crystal; space group; theory; minimum optical phonon frequency ω_min at the Γ point (imaginary modes negative) [1/cm]
PbSi4C5; R3m; SevenNet-l3i5 (machine-learned potential); 76.93